Computed values

ordered Hf<sub>0.5</sub>Zr<sub>0.5</sub>O<sub>2</sub> [Pc, no. 7], Sc<sub>Hf</sub>–H<sub>i</sub>, ordered alloy, lowest-energy configuration for each charge state by HSE06 (remark: not checked against measurements) => defect relaxation volume for q = 0 1.6 Å^3, dE_f/dε for biaxial strain in the (001) plane, tension positive, q = 0 -14 meV/%, slope of defect formation energy vs. axial tensile strain, uniaxial stress in the [100] direction, q = 0 -5 meV/%
m-HfO<sub>2</sub>, Ca<sub>Hf</sub>–Ti<sub>Hf</sub>, ground-state configuration in each charge state by DD-r²SCAN (remark: the pair may not be bound; not checked against measurements) => relaxation volume at charge -3, Fermi level at the top of the valence band 11.3 Å^3, relaxation volume for q = -3, E<sub>F</sub> at the CBM 7.6 Å^3
c-Si, Zn<sub>Si</sub>–Cr<sub>i</sub>, ground-state configuration in each charge state by DD-r²SCAN => relaxation volume at charge +1, Fermi level at the top of the valence band 8.4 Å^3, relaxation volume for q = +1, E<sub>F</sub> at the CBM 5.7 Å^3, rate of change of the formation energy with equibiaxial tensile strain in (001), charge +1, Fermi level at the top of the valence band -66 meV/%, lowest slope of formation energy vs. tensile strain among defect orientations, uniaxial stress along [110], charge +1, Fermi level at the valence band maximum -59 meV/%, upper limit over orientations of the formation energy vs. tensile strain slope, uniaxial stress along [110], charge +1, Fermi energy at the valence band edge -2 meV/%
quartz (SiO<sub>2</sub>) [P3<sub>2</sub>21, no. 154], Al<sub>Si</sub>–Na<sub>i</sub>, ground-state configuration in each charge state by HSE06 (remark: not checked against measurements) => relaxation volume at charge +1, Fermi level at the top of the valence band 25.1 Å^3, relaxation volume for q = +1, E<sub>F</sub> at the CBM 41.9 Å^3
alpha-Al<sub>2</sub>O<sub>3</sub>, La<sub>Al</sub> defect, ground-state configuration in each charge state by DD-r²SCAN (remark: not checked against measurements) => relaxation volume at charge +1, Fermi level at the top of the valence band 18.8 Å^3, relaxation volume for q = +1, E<sub>F</sub> at the CBM 26.9 Å^3
4H-SiC [P63mc], Ge on Si's site next to O on C's site, in its lowest form at each charge by r2SCAN (remark: not checked against measurements) => defect relaxation volume for q = 0 5.3 Å^3, dE_f/dε for biaxial strain in the (001) plane, tension positive, q = 0 -100 meV/%, strain derivative of the defect formation energy for uniaxial stress along [100] (tensile strain positive), charge state 0, minimum over defect orientations -114 meV/%, strain sensitivity of the defect formation energy under [100] uniaxial tensile stress, signed maximum over orientations (q = 0) 87 meV/%
wurtzite GaN, Fe<sub>Ga</sub>–Li<sub>i</sub>, ground-state configuration in each charge state by r2SCAN (remark: not checked against measurements) => relaxation volume at charge +1, Fermi level at the top of the valence band 6.2 Å^3, relaxation volume for q = +1, E<sub>F</sub> at the CBM 11.9 Å^3, rate of change of the formation energy with equibiaxial tensile strain in (001), charge +1, Fermi level at the top of the valence band -154 meV/%, lowest slope of formation energy vs. tensile strain among defect orientations, uniaxial stress along [100], charge +1, Fermi level at the valence band maximum -53 meV/%, upper limit over orientations of the formation energy vs. tensile strain slope, uniaxial stress along [100], charge +1, Fermi energy at the valence band edge -50 meV/%
rutile SnO<sub>2</sub>, Al<sub>Sn</sub>–Ga<sub>Sn</sub>, ground-state configuration in each charge state by DD-r²SCAN (remark: the pair may not be bound; not checked against measurements) => relaxation volume at charge -2, Fermi level at the top of the valence band -10.4 Å^3, relaxation volume for q = -2, E<sub>F</sub> at the CBM -27.7 Å^3, rate of change of the formation energy with equibiaxial tensile strain in (001), charge -2, Fermi level at the top of the valence band 113 meV/%, dE_f/dε (uniaxial stress ∥ [100], tensile ε > 0, q = -2, E<sub>F</sub> = E<sub>VBM</sub>) 22 meV/%
rock salt MgO, N<sub>O</sub>–Sc<sub>Mg</sub>, ground-state configuration in each charge state by DD-r²SCAN (remark: the pair may not be bound; not checked against measurements) => relaxation volume at charge +2, Fermi level at the top of the valence band 11.0 Å^3, relaxation volume for q = +2, E<sub>F</sub> at the CBM 31.8 Å^3
monoclinic ZrO<sub>2</sub>, C<sub>O</sub>–Y<sub>Zr</sub>, ground-state configuration in each charge state by r2SCAN (remark: not checked against measurements) => relaxation volume at charge +3, Fermi level at the top of the valence band 15.6 Å^3, relaxation volume for q = +3, E<sub>F</sub> at the CBM 15.9 Å^3, rate of change of the formation energy with equibiaxial tensile strain in (001), charge +3, Fermi level at the top of the valence band -82 meV/%, dE_f/dε (uniaxial stress ∥ [100], tensile ε > 0, q = +3, E<sub>F</sub> = E<sub>VBM</sub>) -78 meV/%
zinc blende GaP [F-43m, no. 216], As<sub>Ga</sub> defect, ground-state configuration in each charge state by HSE06 (remark: the same atoms are lower as another defect; not checked against measurements) => relaxation volume at charge +2, Fermi level at the top of the valence band 4.2 Å^3, relaxation volume for q = +2, E<sub>F</sub> at the CBM -2.3 Å^3, rate of change of the formation energy with equibiaxial tensile strain in (001), charge +2, Fermi level at the top of the valence band -26 meV/%, dE_f/dε (uniaxial stress ∥ [110], tensile ε > 0, q = +2, E<sub>F</sub> = E<sub>VBM</sub>) -13 meV/%
wurtzite AlN [P63mc], Zn on Al's site next to a vacancy of Al, in its lowest form at each charge by r2SCAN (remark: the spin is unsure; not checked against measurements) => defect relaxation volume for q = 0 8.9 Å^3, dE_f/dε for biaxial strain in the (001) plane, tension positive, q = 0 -187 meV/%, slope of defect formation energy vs. axial tensile strain, uniaxial stress in the [100] direction, q = 0 -67 meV/%
WC [P-6m2, no. 187], P bound to the W vacancy, 3 C and 1 W around the phosphorus atom by r2SCAN (remark: rough, from a coarse k-mesh) => trace of the relaxation volume tensor 0.7 Å^3